Simulation summary

| formula | space group | method | E_f [eV/atom] |
|---|---|---|---|
| GaAuSeTe | P4/mmm, tetragonal | MACE-MPA-0 (machine-learned potential) | -0.16 |